With Meep, on r2SCAN with the gap of HSE06, we obtain for Ti$_2$VO$_5$ [C2/c] an extinction ratio of the wire-grid polariser at a wavelength of 248 nm of 18.0 dB and a WGP transmittance at 248 nm of 55 %.
Calculations on Y$_2$CdPb$_3$ [Cmmm] with Meep, on r2SCAN yield an extinction ratio of the wire-grid polariser at a wavelength of 248 nm of 23.5 dB and a WGP transmittance at 248 nm of 48 %.
With an index that was given by hand, we obtain for Co$_3$B$_2$ [P4/mbm] (gap: HSE06, wavelength: 248, period: 100, width: 30, height: 150) (remark: with an index that was given by hand) an extinction ratio of the wire-grid polariser at a wavelength of 248 nm of 29.7 dB, a WGP transmittance at 248 nm of 45 %, a n (film, λ = 248 nm) of 2.09 and an extinction coefficient k of the film at 248 nm of 2.12.
Calculations on Hf$_4$NiIr [F$\bar{4}$3m] with Meep, on r2SCAN yield an extinction ratio of the wire-grid polariser at a wavelength of 248 nm of 31.7 dB and a WGP transmittance at 248 nm of 45 %.
With Meep, on r2SCAN, we obtain for Hf3ZrC4 [Pm-3m] an extinction ratio of the wire-grid polariser at a wavelength of 248 nm of 40.5 dB and a WGP transmittance at 248 nm of 43 %.
With Meep, on r2SCAN+rVV10, we obtain for YSbTe [P4/nmm] an extinction ratio of the wire-grid polariser at a wavelength of 248 nm of 33.2 dB and a WGP transmittance at 248 nm of 47 %.
With Meep, on r2SCAN with the gap of HSE06, we obtain for Rb$_3$Ag$_3$Bi$_2$ [R$\bar{3}$m] an extinction ratio of the wire-grid polariser at a wavelength of 248 nm of 16.4 dB and a WGP transmittance at 248 nm of 40 %.
Calculations on V$_3$Zn [Cmmm] with Meep, on r2SCAN yield an extinction ratio of the wire-grid polariser at a wavelength of 248 nm of 25.8 dB and a WGP transmittance at 248 nm of 55 %.
With Meep, on r2SCAN, we obtain for ScIrO$_4$ [P2/c] (gap: HSE06, wavelength: 248, period: 100, width: 30, height: 150) an extinction ratio of the wire-grid polariser at a wavelength of 248 nm of 14.2 dB and a WGP transmittance at 248 nm of 61 %.
Calculations on La$_3$Re$_2$O$_{10}$ [C2/m] with Meep, on r2SCAN with the gap of HSE06 yield an extinction ratio of the wire-grid polariser at a wavelength of 248 nm of 20.2 dB and a WGP transmittance at 248 nm of 49 %.
Calculations on Li2NiW2O8 [P-1] with Meep, on r2SCAN+U with the gap of HSE06 yield an extinction ratio of the wire-grid polariser at a wavelength of 248 nm of 6.7 dB and a WGP transmittance at 248 nm of 77 %.
With Meep, on r2SCAN, we obtain for Sr$_3$AlO [Pm$\bar{3}$m] an extinction ratio of the wire-grid polariser at a wavelength of 248 nm of 11.6 dB and a WGP transmittance at 248 nm of 37 %.
With Meep, on r2SCAN, we obtain for Sc6FeSb2 [P-62m] an extinction ratio of the wire-grid polariser at a wavelength of 248 nm of 27.3 dB and a WGP transmittance at 248 nm of 45 %.
With Meep, on r2SCAN, we obtain for LaAg$_2$Al$_3$ [P6/mmm] an extinction ratio of the wire-grid polariser at a wavelength of 248 nm of 22.6 dB and a WGP transmittance at 248 nm of 49 %.
With Meep, on r2SCAN+rVV10, we obtain for LuBiSe$_2$ [R$\bar{3}$m] an extinction ratio of the wire-grid polariser at a wavelength of 248 nm of 16.3 dB and a WGP transmittance at 248 nm of 41 %.
Calculations on orthorhombic LaTiO$_3$ [Pnma] with Meep, on r2SCAN yield an extinction ratio of the wire-grid polariser at a wavelength of 248 nm of 11.5 dB and a WGP transmittance at 248 nm of 66 %.
With Meep, on r2SCAN+rVV10 with the gap of HSE06, we obtain for GeSiTe3 [P-1] an extinction ratio of the wire-grid polariser at a wavelength of 248 nm of 42.6 dB and a WGP transmittance at 248 nm of 42 %.
Calculations on In$_6$ReO$_{12}$ [R$\bar{3}$] (gap: own, wavelength: 248, period: 100, width: 30, height: 150) with Meep, on r2SCAN with the gap of VASP's r2SCAN yield an extinction ratio of the wire-grid polariser at a wavelength of 248 nm of 9.7 dB and a WGP transmittance at 248 nm of 59 %.
With Meep, on r2SCAN, we obtain for LaPtAg [Cmcm] an extinction ratio of the wire-grid polariser at a wavelength of 248 nm of 25.3 dB and a WGP transmittance at 248 nm of 45 %.
Calculations on Tb$_5$Ni$_2$Sb [I4/mcm] with Meep, on r2SCAN+rVV10 yield an extinction ratio of the wire-grid polariser at a wavelength of 248 nm of 25.1 dB and a WGP transmittance at 248 nm of 45 %.
Calculations on chalcopyrite LiGaTe$_2$ (gap: G0W0, wavelength: 248, period: 100, width: 30, height: 150) with Meep, on r2SCAN with the gap of G0W0 from r2SCAN yield an extinction ratio of the wire-grid polariser at a wavelength of 248 nm of 45.5 dB and a WGP transmittance at 248 nm of 40 %.
Calculations on Cu2CoO4 [Fd-3m] with Meep, on r2SCAN+U yield an extinction ratio of the wire-grid polariser at a wavelength of 248 nm of 10.0 dB and a WGP transmittance at 248 nm of 42 %.
Calculations on Fe$_7$Si$_4$O$_{16}$ [P2$_1$/c] with Meep, on r2SCAN+U with the gap of HSE06 yield an extinction ratio of the wire-grid polariser at a wavelength of 248 nm of 5.4 dB and a WGP transmittance at 248 nm of 76 %.
Calculations on B20 MnSi [P213] (gap: HSE06, wavelength: 248, period: 100, width: 30, height: 150) with Meep, on r2SCAN yield an extinction ratio of the wire-grid polariser at a wavelength of 248 nm of 45.1 dB and a WGP transmittance at 248 nm of 38 %.
Calculations on Bi$_6$VO$_{12}$ [R$\bar{3}$] with Meep, on r2SCAN yield an extinction ratio of the wire-grid polariser at a wavelength of 248 nm of 32.6 dB and a WGP transmittance at 248 nm of 45 %.
With Meep, on r2SCAN, we obtain for Mn2Pt9Sb [P4/mmm] (gap: HSE06, wavelength: 248, period: 100, width: 30, height: 150) an extinction ratio of the wire-grid polariser at a wavelength of 248 nm of 22.3 dB and a WGP transmittance at 248 nm of 46 %.
Calculations on Mn$_2$FeAl$_3$ [C2/m] with Meep, on r2SCAN yield an extinction ratio of the wire-grid polariser at a wavelength of 248 nm of 32.7 dB and a WGP transmittance at 248 nm of 45 %.
With Meep, on r2SCAN+U with the gap of HSE06, we obtain for FeTiO$_3$ [P$\bar{1}$] an extinction ratio of the wire-grid polariser at a wavelength of 248 nm of 18.1 dB and a WGP transmittance at 248 nm of 56 %.
Calculations on VCo [Fd$\bar{3}$m] with Meep, on r2SCAN yield an extinction ratio of the wire-grid polariser at a wavelength of 248 nm of 27.4 dB and a WGP transmittance at 248 nm of 57 %.
Calculations on Ba₃FeMoO₇ [I4mm] with Meep, on r2SCAN+U with the gap of HSE06 yield an extinction ratio of the wire-grid polariser at a wavelength of 248 nm of 16.9 dB and a WGP transmittance at 248 nm of 52 %.
Calculations on double perovskite Ca2MnReO6 [P21/c] with Meep, on r2SCAN with the gap of HSE06 yield an extinction ratio of the wire-grid polariser at a wavelength of 248 nm of 21.5 dB and a WGP transmittance at 248 nm of 52 %.
With Meep, on PBEsol, we obtain for LaMgBi$_2$ [P4/nmm] (gap: HSE06, wavelength: 248, period: 100, width: 30, height: 150) an extinction ratio of the wire-grid polariser at a wavelength of 248 nm of 22.2 dB and a WGP transmittance at 248 nm of 51 %.